Ti4N3 [Cmmm], Mo substituting for Ti (5-fold site), 1 in 16 by r2SCAN meta-GGA => lattice constant a 5.973 Å, lattice parameter b 8.396 Å, length of lattice vector c 2.997 Å, ⟨d⟩ from the doped site to its 5 NNs 2.178 Å, relative change in volume per atom 0.098 %
TlAsS2 [P-1] by r2SCAN+rVV10 => lattice constant a 5.986 Å, lattice parameter b 6.104 Å, length of lattice vector c 6.613 Å, mass density 5.482 g/cc, mean nearest-neighbour distance 2.450 Å, mean interlayer d-spacing 5.697 Å; vs expt.: TlAsS2 (lorandite, P21/c): density = 5.53 g/cm³
Mg2Zn2SeTe3 [Pm], Cl substituting for Se, 1 in 4 by r2SCAN meta-GGA => lattice constant a 7.646 Å, lattice parameter b 4.450 Å, length of lattice vector c 7.584 Å, ⟨d⟩ from the doped site to its 4 NNs 3.026 Å, relative change in volume per atom 2.948 %
6H-barium titanate, Cu replacing Ti (site 1 of 2), 1 out of 6 by r2SCAN meta-GGA => lattice constant a 5.726 Å, length of lattice vector c 13.98 Å, ⟨d⟩ from the doped site to its 6 NNs 2.018 Å, relative change in volume per atom -0.125 %
In$_6$Cu$_6$La [C2/m], Sn replacing In (site 2 of 3), 1 out of 12 by r2SCAN meta-GGA => lattice constant a 10.71 Å, lattice parameter b 9.290 Å, length of lattice vector c 5.480 Å, ⟨d⟩ from the doped site to its 14 NNs 3.077 Å, relative change in volume per atom 0.319 %
Bi$_2$Sb$_2$SeTe$_5$ [Cm] by rev-vdW-DF2 => lattice constant a 7.499 Å, lattice parameter b 4.334 Å, length of lattice vector c 20.30 Å
Pb$_3$SeTe$_2$ [Immm], Cl replacing Te, 10% Cl-doped by r2SCAN meta-GGA => lattice constant a 4.520 Å, lattice parameter b 6.434 Å, length of lattice vector c 13.63 Å, ⟨d⟩ from the doped site to its 6 NNs 3.278 Å, relative change in volume per atom -0.089 %
Nb8Pt [I4/mmm] by r2SCAN meta-GGA => lattice constant a 9.724 Å, length of lattice vector c 3.360 Å, mass density 9.807 g/cc, mean nearest-neighbour distance 2.829 Å, smallest interatomic separation 2.827 Å